Computed values

intermetallic NpPt(010) slab (space group Cmcm), 10.3 Å thick | GGA-PBEsol | mean density of states in a window of roughly ±0.2 eV centred on E_F: 4.060 states/eV per atom | electron spin polarization in an energy window around E_F: 84.61 % | highest spin moment of any atom: 3.650 Bohr magnetons
BaWFeP2 (space group I-4m2), (100) surface, 5.8 Å film | vdW-DF2 | mean density of states in a window of roughly ±0.2 eV centred on E_F: 0.639 states/eV per atom | electron spin polarization in an energy window around E_F: -10.06 % | highest spin moment of any atom: 2.204 Bohr magnetons
intermetallic WRuCu2Al6(010) slab (space group Amm2), 4.3 Å thick | r2SCAN+SOC (remark: doubtful) | mean density of states in a window of roughly ±0.2 eV centred on E_F: 0.398 states/eV per atom
U2PN2(11-20) slab (space group P-3m1), 7.5 Å thick | TASK | mean density of states in a window of roughly ±0.2 eV centred on E_F: 0.786 states/eV per atom | electron spin polarization in an energy window around E_F: 100 % | highest spin moment of any atom: 1.734 Bohr magnetons
WMoGe2Si2(010) slab (space group Amm2), 9.2 Å thick | HSE (remark: doubtful) | mean density of states in a window of roughly ±0.2 eV centred on E_F: 0.321 states/eV per atom
hafnium thallium carbide (Hf2TlC) (space group P6_3/mmc), (10-10) facet, 11.5 Å thick | HSE | mean density of states in a window of roughly ±0.2 eV centred on E_F: 0.358 states/eV per atom
intermetallic ScHf2Zr4 (space group R-3m) | MS1 | mean density of states in a window of roughly ±0.2 eV centred on E_F: 0.939 states/eV per atom
Hf4ZrC2N3(110) slab (space group C2/m), 9.1 Å thick | TM | mean density of states in a window of roughly ±0.2 eV centred on E_F: 0.359 states/eV per atom
intermetallic SrZnSn2(010) slab (space group P2_1/m), 13.5 Å thick | GGA-PBEsol | mean density of states in a window of roughly ±0.2 eV centred on E_F: 0.346 states/eV per atom
intermetallic PdIn, slab model of the (001) surface, ca. 10 Å thick | HSE12s | mean density of states in a window of roughly ±0.2 eV centred on E_F: 0.267 states/eV per atom
intermetallic RuIr(110) slab (space group I4_1/amd), 6.7 Å thick | r²SCAN | mean density of states in a window of roughly ±0.2 eV centred on E_F: 1.333 states/eV per atom
intermetallic VCr8 (space group I4/mmm) | HSE12s | mean density of states in a window of roughly ±0.2 eV centred on E_F: 0.398 states/eV per atom
intermetallic Ti2Co (space group I4/mmm) | r²SCAN | mean density of states in a window of roughly ±0.2 eV centred on E_F: 0.736 states/eV per atom | average Fermi velocity: 3.541 10⁵ m/s | electron spin polarization in an energy window around E_F: -0.13 % | highest spin moment of any atom: 1.115 Bohr magnetons
intermetallic RhCo(11-20) slab (space group P-3m1), 7.8 Å thick | HISS | mean density of states in a window of roughly ±0.2 eV centred on E_F: 0.236 states/eV per atom | electron spin polarization in an energy window around E_F: -5.10 % | highest spin moment of any atom: 2.289 Bohr magnetons
intermetallic Y5AgIn4 (space group P4/mmm) | GGA-PBEsol | mean density of states in a window of roughly ±0.2 eV centred on E_F: 0.710 states/eV per atom | G_Hill: 28.86 GPa | E_Hill: 75.64 GPa | elastic stiffness c11: 88.79 GPa | elastic stiffness c12: 47.91 GPa | elastic stiffness c13: 60.99 GPa
Nb2Co3Zn2 (space group R-3m) | r²SCAN | mean density of states in a window of roughly ±0.2 eV centred on E_F: 0.456 states/eV per atom | electron spin polarization in an energy window around E_F: -0.91 % | highest spin moment of any atom: 1.498 Bohr magnetons
intermetallic IrCu3(11-20) slab (space group R-3m), 7.8 Å thick | r2SCAN+SOC (remark: doubtful) | mean density of states in a window of roughly ±0.2 eV centred on E_F: 0.578 states/eV per atom
intermetallic NbAu4(101) slab (space group I4/mmm), 8.6 Å thick | SOGGA | mean density of states in a window of roughly ±0.2 eV centred on E_F: 0.532 states/eV per atom
K2NaZnF6, (110) film, about 9 Å thick, with Br for the outermost F | HSE03 | mean density of states in a window of roughly ±0.2 eV centred on E_F: 0.048 states/eV per atom
intermetallic BaPtNiAl5 (space group Imm2) | GGA-PBEsol | mean density of states in a window of roughly ±0.2 eV centred on E_F: 0.325 states/eV per atom | G_Hill: 52.54 GPa | E_Hill: 129.1 GPa | Poisson's ratio ν_H in the Hill approximation: 0.228 | polycrystalline longitudinal elastic wave velocity v_l: 5.062 km/s | speed of sound (shear waves, polycrystal): 3.004 km/s
titanium tantalum niobium carbide (TiTa2NbC4) (space group P4mm) | HSEsol | mean density of states in a window of roughly ±0.2 eV centred on E_F: 0.286 states/eV per atom
calcium ruthenium iridium silicide (CaRuIrSi2) (space group I-4m2), (100) facet, 6.2 Å thick | rev-vdW-DF2 | mean density of states in a window of roughly ±0.2 eV centred on E_F: 0.658 states/eV per atom
ThAu2In, (110) film, about 12 Å thick, with Hg for the outermost Au | r²SCAN (remark: doubtful) | mean density of states in a window of roughly ±0.2 eV centred on E_F: 0.491 states/eV per atom
intermetallic CaPd2Sn, slab model of the (001) surface, roughly 11 angstroms thick, using the ordered phase's crystallographic axes, outermost calcium atoms replaced by strontium | N12 | mean density of states in a window of roughly ±0.2 eV centred on E_F: 0.398 states/eV per atom
intermetallic CaLa2Ir(11-20) slab (space group R-3m), 6.2 Å thick | optB88-vdW | mean density of states in a window of roughly ±0.2 eV centred on E_F: 0.956 states/eV per atom
β-zirconium monosilicide(100) slab (space group Cmcm), 7.5 Å thick | r2SCAN+D3(BJ)-ATM | mean density of states in a window of roughly ±0.2 eV centred on E_F: 0.676 states/eV per atom
Hf2In5 (space group P4/mbm), (100) surface, 10.2 Å film | GGA-PBEsol | mean density of states in a window of roughly ±0.2 eV centred on E_F: 0.733 states/eV per atom
intermetallic MoCu (space group P4/mmm) | HISS | mean density of states in a window of roughly ±0.2 eV centred on E_F: 0.596 states/eV per atom | average Fermi velocity: 6.852 10⁵ m/s
intermetallic VFe2Pt3, slab model of the (110) surface, ~8 Å slab cut parallel to {110} of the tetragonal parent structure, with Os occupying the outermost Fe sites | GGA-PBEsol (remark: doubtful) | mean density of states in a window of roughly ±0.2 eV centred on E_F: 1.164 states/eV per atom | electron spin polarization in an energy window around E_F: -4.48 % | highest spin moment of any atom: 2.649 Bohr magnetons
iron silicide (Fe5Si) (space group P4/mmm), (101) facet, 10.6 Å thick | r²SCAN | mean density of states in a window of roughly ±0.2 eV centred on E_F: 0.598 states/eV per atom | electron spin polarization in an energy window around E_F: -44.41 % | highest spin moment of any atom: 3.055 Bohr magnetons
MgAu2Bi (space group P4/mmm), (110) surface, 12.1 Å film | PBEsol+D3 (remark: doubtful) | mean density of states in a window of roughly ±0.2 eV centred on E_F: 0.335 states/eV per atom
BaMg, (101) film, about 12 Å thick | r²SCAN | mean density of states in a window of roughly ±0.2 eV centred on E_F: 1.043 states/eV per atom